Simulation summary

r²SCAN gives La2PdSi3 (Pmm2) a cell volume per atom of 22.0 Å³/atom.
PBEsol predicts that Ag5BrI4 (I4/mmm) has a cell volume per atom of 26.1 Å³/atom.
SCAN+rVV10 predicts that RbNa2F3 (Immm) has a cell volume per atom of 15.5 Å³/atom.
PBEsol predicts that triclinic InSb2Te (P-1) has a cell volume per atom of 29.4 Å³/atom.
SOGGA gives RhZn2Ga (P63/mmc) a cell volume per atom of 14.8 Å³/atom.
MS1 predicts that tetragonal Pt5Al (P4/mmm) has a cell volume per atom of 14.5 Å³/atom.
PBEsol predicts that orthorhombic ScNb2B4 (Immm) has a cell volume per atom of 10.5 Å³/atom.
PBEsol predicts that monoclinic Nb2Ti2CN3 (P2/m) has a cell volume per atom of 10.0 Å³/atom.